Simulation summary

1. diamond cubic Si, fluorine at an interstitial site next to gold at a substitutional site, total spin moment of 0 μB in the +2 charge state and 1 μB in the +1 charge state: r2SCAN (remark: it has rearranged away from the named sites; one charge would lose its carrier to a band) total mass-weighted distortion ΔQ (+2/+1) 2.09 amu^½ Å, maximum ionic displacement between the +2 and +1 charge states 0.13 Å
2. gaseous SiH2MeCl, name: chloro(methyl)silane: binary-encounter-Bethe (BEB) theory on Hartree-Fock orbitals with an ωB97M-V threshold (remark: not checked against measurements) 100 eV total electron ionisation (EI) cross-section 9.30 Å², 200 eV total electron ionisation (EI) cross-section 7.14 Å², 500 eV total electron ionisation (EI) cross-section 4.07 Å², 1000 eV total electron ionisation (EI) cross-section 2.43 Å²
3. O interstitial in amorphous InGaZnO4, peroxo site, q = 0 geometry: d(O–Ga) = 1.91 Å, d(O–In) = 2.13 Å, d(O′–In) = 2.19 and 2.33 Å: DD-PBE0 (remark: a learned potential made the glass; not checked against measurements, and a related check on crystals missed; a single hole may be bound too weakly; one site in one model) E_CBM - E(0/-1) 1.07 eV, acceptor ionization energy (0/-1) 2.44 eV
4. the gas-phase dissociation NEt3 → CH3CHN(CH2CH3)2 + H, parent molecule: triethylamine: CCSD(T)//ωB97X-D3(BJ) (remark: not checked against measurements) 0 K bond dissociation energy 3.83 eV
5. the reaction cyclo[C(C)CCHCHCHCH]* → CCHCHCHCHCC* on Ru(10-15): RPBE//rev-vdW-DF2 ETS − EIS, with the adsorbed reactant as initial state 0.83 eV
6. Ru2Si (space group Pnma): r²SCAN+SOC (remark: not checked against measurements) e-ph coupling constant 0.444, λtr along the a axis 0.437, electron–phonon transport coupling parameter λtr for current along b 0.452, transport EPC constant λtr (c axis) 0.450, logarithmic mean phonon energy, ω_log 19.3 meV
7. gaseous Ge(CF3)⁻, triplet, anion of: (trifluoromethyl)germanium: r²SCAN-D4//ωB97X-D3(BJ) (remark: the singlet is spin-contaminated, so the true gap is probably about twice this) triplet-to-singlet electronic energy change 0.21 eV
8. a-Ga-Zn-O (cation ratio Ga:Zn = 5:1), Zn atom (bonded to 4 O at 1.92 to 2.08 Å) (the higher in coupling of 2 such), defect-free quenched configuration #2: r²SCAN with semicore states (remark: such values missed their lab check; a learned potential made the glass) ⁶⁷Zn quadrupolar coupling constant C_Q 22.4 MHz
9. amorphous multicomponent oxide with In, Ga and Zn cations in a mole ratio of 2:1:2, In atom (bonded to 5 O; 2.79 Å from the defect) at an O vacancy (charge +2; the missing O was bonded to 2 In and 2 Zn; nearest metals In at 2.4 Å, Zn at 2.7 Å, In at 2.8 Å, Zn at 3.2 Å and In at 3.6 Å): r2SCAN (remark: such values missed their lab check, which had only other elements; a learned potential made the glass; includes a lasting rearrangement of the glass) ¹¹⁵In quadrupole coupling C_Q (eQV_zz/h) 264 MHz, quadrupolar asymmetry parameter ηQ 0.63
10. Co(iPr-dad) adsorbed on Si-terminated CoSi2(111), iPr-dad: 1,4-diisopropyl-1,4-diazabutadiene: rev-vdW-DF2 Bader charge on the adsorbate (net) -1.14 e, ΔΦ upon adsorption (1 adsorbate per 1.49 nm²) -0.93 eV, highest harmonic vibrational frequency of the adsorbate 3081 cm⁻¹
11. wurtzite-phase Al0.67Sc0.33N(0001) capacitor with SrO-terminated SrMoO3(001) top and bottom electrodes shorted together, 8 cation planes thick, ordered alloy with zigzag chains of the rarer cation, cubic perovskite SrMoO3 strained to fit the film, abrupt single-domain model: PBEsol with a finer k-mesh on r²SCAN+rVV10 geometries (remark: the same calculation in r2SCAN+rVV10 missed its lab check; an electrode reconstructed; sensitive to spin; carriers spilled into the film in r2SCAN+rVV10, so barriers and fields reflect a pinned band edge, not the interface; includes any change in the interface's bonding) Φn(P away from electrode) − Φn(P toward electrode) 2.37 eV
12. isolated system of one neutral carbon atom and one neutral germanium atom, lowest state found, E_int/Vnn, with Vnn the nuclear repulsion energy: scalar-relativistic r²SCAN (remark: not checked against measurements) Coulomb screening function at an internuclear distance of 0.4 Å 0.114, Coulomb screening function at an internuclear distance of 0.45 Å 0.0904, Coulomb screening function at an internuclear distance of 0.5 Å 0.0721, Coulomb screening function at an internuclear distance of 0.6 Å 0.0471, Coulomb screening function at an internuclear distance of 0.7 Å 0.0319, Coulomb screening function at an internuclear distance of 0.8 Å 0.0221
13. Sr-doped polar orthorhombic Hf0.5Zr0.5O2 (Pca2₁) with Sr on 6.25% of cation sites and charge-compensating vacancies on 3.12% of O sites, single-domain (001) epitaxial film at -2% in-plane biaxial strain, single Hf15Zr15Sr2O62 SQS, 1 ∥ long axis, 3 ∥ polarization defined relative to the fluorite phase: r2SCAN (remark: not checked against measurements) elastic stiffness constant C44 89 GPa, elastic stiffness constant C55 83 GPa, elastic stiffness constant C66 116 GPa
14. gaseous P(CF3)⁺, doublet, rearranged, cation of: (trifluoromethyl)phosphorus: ωB97X-D3(BJ) Hirshfeld charge on P 0.59 e, Hirshfeld spin population on the P atom 0.55
15. clean monoclinic HfO2(001) substrate after H2O adsorption, not dissociated, surface concentration 0.95E14 cm-2: RPA+rSE@PBEsol//r²SCAN+rVV10 (remark: not checked against measurements; the surface is metastable, as it has a lower form; at best metastable, as a reacted form is lower in r2SCAN+rVV10) adsorption energy E_ads (negative = exothermic) -1.62 eV
16. Mo on Hf's site in a stack of monoclinic HfO2(010) between Mo(110) electrodes, 2.2 Å from the electrode's outer plane at interface 1, at a site bonded to 1 Mo + 5 O, 9.4×10¹³ per cm²: r2SCAN (remark: one site in one model) electron transfer to the electrode from the defect (QTAIM/Bader), number of electrons -1.02, closest-neighbor bond length of the Mo atom, to O 2.02 Å, Q_Bader(Mo) 0.80 e
17. clean TiN(100), reaction MoOF4 → MoOF3* + F*, 1.16 nm² of surface per supercell: r²SCAN+rVV10 (remark: not checked against measurements) final-state energy with products adsorbed, relative to reactants at infinite separation -5.47 eV
18. parallel-aligned bilayer H-MoTe2 during the sliding transition from AbA-BcB to AbA-CaC, stacking listed bottom to top, anions in uppercase: rev-vdW-DF2 (remark: not checked against measurements) lattice constant a (taken from the isolated layer and kept fixed) 3.523 Å, change in the vacuum-to-vacuum electric potential difference, top minus bottom 116.4 mV, switchable 2D polarization (half the absolute change in out-of-plane dipole moment per unit area) 0.515 pC/m, 2D stiffness coefficient C11 of a single layer 88.5 N/m, 2D stiffness coefficient C12 of a single layer 19.6 N/m
19. gaseous Si(iBu)Cl2, name: dichloro(isobutyl)silicon: ωB97X-D3(BJ) zero-point energy 3.444 eV
20. gas-phase dissociation MoCpBr2⁻ → MoBr2 + Cp⁻: ωB97M-V//ωB97X-D3(BJ) (remark: not checked against measurements) reaction energy for dissociation at 0 K 3.97 eV
21. amorphous multicomponent oxide with In, Ga and Zn cations in a mole ratio of 4:2:3, O atom (bonded to 2 In and 1 Ga at 1.90 to 2.11 Å), defect-free quenched configuration #2: HSE06 on r²SCAN geometries (remark: such values missed their lab check; a learned potential made the glass) ¹⁷O quadrupolar coupling constant C_Q 6.29 MHz
22. amorphous Ga-Zn oxide (Ga:Zn = 1:5), Zn atom (bonded to 4 O; 3.94 Å from the defect) at interstitial H (charge -1; as H on metal; nearest metals Zn at 1.6 Å, Zn at 1.7 Å, Zn at 2.2 Å, Zn at 2.8 Å and Zn at 3.2 Å): LAK on r²SCAN geometries (remark: such values missed their lab check; a learned potential made the glass; usually not the lowest form at this charge; includes a lasting rearrangement of the glass) ⁶⁷Zn quadrupolar coupling constant C_Q 13.8 MHz
23. C in place of one Ta atom 3.3 Å below the Si-terminated TaSi2(10-12) surface, C relaxes off the site: BEEF-vdW on rescaled rev-vdW-DF2 geometries (remark: the same calculation in rev-vdW-DF2 missed its lab check on pure metals; a host atom moved far off its site) substitution energy E_subst with CH4 gas minus 2 H2 as the C source and solid Ta as the Ta sink 5.68 eV
24. amorphous multicomponent oxide with In, Ga and Zn cations in a mole ratio of 2:2:1, O atom (bonded to 2 In and 1 Ga; 3.95 Å from the defect) at interstitial H (charge +1; as a hydroxyl; nearest metals In at 2.4 Å, In at 2.6 Å, Ga at 2.7 Å, In at 3.1 Å and In at 3.3 Å): r2SCAN (remark: not checked against measurements; a learned potential made the glass; includes a lasting rearrangement of the glass; without the cell's charged background, about 0.2 eV higher per unit of positive charge; with the core hole its sign may differ) initial-state ΔBE(O 1s) vs. the O mean in the defect-free film 0.04 eV, O 1s binding energy shift in the initial-state approximation, relative to the same atom without the defect 0.14 eV
25. amorphous SiBCN network in which 8% of the atoms are hydrogen (simulation cell Si28B24N54C8H10), reaction Si-N + HF → Si-F + H-N of one molecule with one Si-N bond, at one 1.83 Å bond picked for a low product, with the attacked Si bonded to 3 N and 1 C, and the leaving N to 1 B and 2 Si at angles of 97° and 127° to the bond, at the transition state: r²SCAN+rVV10 (remark: the glass is a bond-switching model) net charge on the attacked Si by Bader partitioning 2.97 e, net Bader charge on the departing N -2.18 e, atoms-in-molecules (AIM) net charge of the molecule's fluorine -0.78 e, q_Bader(transferred H) 0.63 e
26. alpha-quartz GeO2 (space group P3121), F on O's site, in its lowest form at each charge: DD-r²SCAN (remark: not checked against measurements) relaxation volume (charge state +1, electron reservoir at the VBM) -1.1 Å3, V_rel (q = +1, EF = CBM) 6.5 Å3, dE_f/dε_∥ ((001) biaxial strain, tension positive, charge state +1, EF = E_VBM) 9 meV/%, strain derivative of the defect formation energy for uniaxial stress along [100] (tensile strain positive), charge state +1, EF at the VBM, minimum over defect orientations -7 meV/%, max ∂E_form/∂ε for [100] uniaxial stress, tension positive, maximum taken over orientations, charge state q = +1, εF = VBM 11 meV/%
27. ZrO2 (polar orthorhombic, Pca2_1) co-doped with Gd on 3.12% and Ga on 3.12% of cation sites, with charge-compensating vacancies on 1.56% of the O sublattice, stress-free, one Zr30GdGaO63 SQS, monodomain, 1 = long axis, 3 = polarization direction with fluorite as the nonpolar reference: r2SCAN (remark: not checked against measurements) piezoelectric tensor component e33 -1.17 C/m², piezoelectric tensor component e31 -1.40 C/m², piezoelectric tensor component e32 -1.66 C/m², piezoelectric tensor component e15 -0.15 C/m², piezoelectric tensor component e24 0.83 C/m²
28. AlAs (space group F-43m), Se_As at the ISF on the (111) plane, defect charge of +1: r2SCAN QTAIM charge of Se in the site adjacent to the fault plane -1.59 e, shortest interatomic distance from Se at the site adjacent to the fault plane (closest site) 2.557 Å, selenium Bader net charge away from the fault (bulk-like site) -1.59 e, nearest-neighbor distance of Se far from the fault 2.556 Å
29. Σ13 (320)[001] symmetric tilt grain boundary in L12 Al3Sc: LAK + Landauer transport (remark: the same calculation in r2SCAN missed its lab check on pure metals' clean boundaries; a lower structure may exist) area-normalized resistance 2.43 fΩ m², mean electron reflection probability 58.1 %, Landauer conductance per unit cross-sectional area 0.2395 ×10¹⁵ S/m²
30. bare Co(0001), reaction C4H9S* + H2O → BuSH + OH* at a full inhibitor layer of butanethiol (bound by BuSH → C4H9S* + ½ H2; 6.1 per nm²), 1.47 nm² cell, gas at 10 Pa: transition-state theory on r²SCAN+rVV10 (remark: this method missed its lab check on layers' densities and losses; a higher saddle may lie on the way) log10 of the net turnover frequency in s⁻¹ at 150 °C, neglecting competing reactions -15.5, log10 of the net turnover frequency in s⁻¹ at 250 °C, neglecting competing reactions -11.3, log10 of the net turnover frequency in s⁻¹ at 350 °C, neglecting competing reactions -8.5, log10 of the net turnover frequency in s⁻¹ at 450 °C, neglecting competing reactions -6.8
31. InAs (F-43m) with Bi on 3.12% of the As sites (5.6×10²⁰ cm⁻³), periodic array of neutral dopants, at the undoped r2SCAN+rVV10 lattice, no spin-orbit coupling: TASK on r²SCAN geometries (remark: not checked against measurements) host-band free-carrier count per dopant 0.00
32. gas-phase dissociation SiCl2(NMe2) → SiCl2 + NMe2: PBE0-D3(BJ)//ωB97X-D3(BJ) (remark: not checked against measurements) 0 K bond dissociation energy 2.32 eV